First-principles data

Within rev-vdW-DF2//r²SCAN+rVV10, initially bare monoclinic ZrO2(-111), after adsorbing 0.8 HCl per nm² (1.33 nm² cell) is found to have a change in vacuum level on surface modification, aligned to the potential in the slab interior of 0.10 eV.
Within r²SCAN-D4//PBE0-D3(BJ), the gas-phase reaction Ag(hfac)(PF3) → Ag(hfac) + PF3 (hfac: hexafluoroacetylacetonato) (remark: not checked against measurements) is found to have a bond-breaking enthalpy at 298 K of 127.5 kJ/mol.
Within HSE06 on r²SCAN geometries, Si in Fd-3m (under a constant hydrostatic pressure of 8 GPa, in tension along [111], other stresses relaxed, stress and strain counted from the hydrostatic state) (remark: not checked against measurements) is found to have a theoretical tensile strength (estimated at the strain of the r2SCAN stress peak) of 32.5 GPa.
Within harmonic transition-state theory on RPBE//rev-vdW-DF2, CC(C)NH2* → CCNH2* + C* on Co(0001) is found to have a log10 of the forward rate coefficient in s⁻¹ at 200 °C of 0.8, a log10 of the forward rate coefficient in s⁻¹ at 300 °C of 3.0, a log10 of the forward rate coefficient in s⁻¹ at 400 °C of 4.6 and a log10 of the site-normalized backward rate constant in s⁻¹ at unit coverages, 300 °C of 6.3.
Within transition-state theory on r²SCAN+rVV10 (no better than guessing on published processes), the initial uptake of HfI4 after the inhibitor acetylacetone (enol) (100 Pa; a layer with a one-molecule gap in each cell wherever it stays) on bare Ru(0001) versus amorphous HfO2 with 6.7 OH per nm² (precursor at 10 Pa) (remark: this method missed its lab check on sticking probabilities; first steps on ideal surfaces, not a film's selectivity; one patch of a glass that a learned potential made; the limits are for a further step that takes 1 s or no time; this approach missed its lab check on selectivity; uptake on HfO2 is rough; uptake on Ru(0001) may be too high) is found to have a lower limit of log_10[R_uptake(Ru(0001))/R_uptake(HfO2)] at 150 °C of 0.0 and an upper limit of log10(R_Ru(0001)/R_HfO2) for uptake at 150 °C of 3.4.
Within r²SCAN, a Ga atom (neighbours O at 1.85, 1.89 and 1.93 Å; H at 1.69 and 1.81 Å; nearest metal Ga at 3.15 Å; 1.57 Å from the defect) at an O vacancy holding two H (charge 0; as two H on metals; the missing O was bonded to 3 Ga; nearest metals Ga at 1.6 Å, Ga at 1.8 Å, Ga at 2.7 Å, Ga at 2.8 Å and Ga at 3.4 Å) in non-crystalline Ga2O3 (remark: not checked against measurements; a learned potential made the glass; with the core hole its sign may differ) is found to have a Ga 1s binding energy shift in the initial-state approximation, relative to the Ga mean in the pristine film of 0.34 eV and a defect-induced initial-state shift in the Ga 1s binding energy of the same atom of 0.43 eV.
The Ir_Si defect in quartz (O2Si) in P3_221 (charge -3, spin 1, about C1 symmetry, nucleus: Ir with 4 O at 1.91 to 2.18 Å and 1 Si at 2.23 Å, part of the defect and with the most spin) was studied in PBEsol on HSE06 geometries (remark: transition-metal guests' couplings missed their lab check; the ground state is unsure; much of the isotropic part may be the PAW potential's error; the PAW potential made test molecules' isotropic parts too large; the orbital term is left out, and may be large; the isotropic part lacks core polarization), where its isotropic ¹⁹³Ir hyperfine coupling a equals 123 MHz.
MoCl5 adsorbed on a full inhibitor layer of bis(dimethylamino)dimethylsilane (bound by SiMe2(NMe2)2 → SiC6H17N2* + ½ H2; 1.2 per nm²), less one molecule per cell, on pristine Pt(111) (in-plane cell area 1.67 nm²) was studied in rev-vdW-DF2//r²SCAN+rVV10 (remark: not checked against measurements; its electronic state is in doubt), where its non-dissociative adsorption energy (negative if bound) equals -2.94 eV.